Simulation summary

r2SCAN+SOC gives a neutral Rh vacancy (site 5 of 5) in WRh5 (Amm2) (36-atom cell, W-rich) (remark: doubtful: it includes the strain energy of another functional's geometry) a formation energy of 2.10 eV.

r²SCAN predicts that neutral interstitial Ba (Ba_{i}) in Ba2SrCa (P4mm) (32 atoms per supercell, pure elements as reference) has a formation energy of 1.45 eV.

PET-OMat-S (machine-learned potential) gives a neutral Hf vacancy (8-fold site) in Hf3Ru4Fe (P4/mmm) (32-atom cell, from the pure elements) a formation energy of 4.60 eV.

SevenNet-0 (machine-learned potential) predicts that a neutral Cu vacancy in Mg5CuZn4 (P4/mmm) (40-atom cell, from the pure elements) has a formation energy of 0.35 eV.

PBEsol predicts that a neutral S vacancy in HgAl2S4 (I-4) (35-atom cell, from the pure elements) has a formation energy of 2.42 eV.

r²SCAN gives a neutral Ge vacancy in Fe2Co3Ge (P-3m1) (36-atom cell, from the pure elements) a formation energy of 2.58 eV.

HSE06 gives a neutral Zn vacancy in ZnO (Pbca) (32-atom cell, Zn-rich) (remark: doubtful: it includes the strain energy of another functional's geometry) a formation energy of 7.02 eV.

r²SCAN gives a neutral O interstitial in Ti6PtIn (Pm-3) (32-atom cell, from the pure elements) a formation energy of -4.36 eV.

r²SCAN gives a neutral Cu-on-Al antisite defect (Cu_{Al}) (8-fold site) in SrCu2Al3 (Cmcm) (24 atoms per supercell, pure elements as reference) a formation energy of 0.52 eV.

r2SCAN+D3(BJ)-ATM gives a neutral Mg-on-Ca antisite in Rb2CaMgSb2 (P-4m2) (24-atom cell, from the pure elements) a formation energy of 0.85 eV.

r²SCAN predicts that a neutral Ba vacancy in BaHfS3 (R-3c) (30-atom cell, from the pure elements) has a formation energy of 8.00 eV.

r²SCAN predicts that a neutral vacancy on the Fe sublattice (V_{Fe}) (site 2 of 3) in HfTaFe4 (P-3m1) (36 atoms per supercell, pure elements as reference) has a formation energy of 2.17 eV.

BEEF-vdW predicts that a neutral vacancy on the Ni sublattice (V_{Ni}) in Co2NiCuAl4 (P4/mmm) (32 atoms per supercell, pure elements as reference) (remark: doubtful: it includes the strain energy of another functional's geometry) has a formation energy of 1.08 eV.

HSE06 predicts that a neutral Al-on-Pt antisite defect (Al_{Pt}) (4-fold site) in Ca2Pt3CuAl4 (P-4m2) (30 atoms per supercell, pure elements as reference) (remark: doubtful: it includes the strain energy of another functional's geometry) has a formation energy of 2.15 eV.

r2SCAN+SOC gives a neutral vacancy on the Sc sublattice (V_{Sc}) (11-fold site) in Sc5Pd2As (Fmmm) (32 atoms per supercell, pure elements as reference) (remark: doubtful: it includes the strain energy of another functional's geometry) a formation energy of 2.24 eV.

HSE06 predicts that a neutral K vacancy (site 1 of 3) in K3BiO4 (P-1) (32-atom cell, from the pure elements) has a formation energy of 3.89 eV.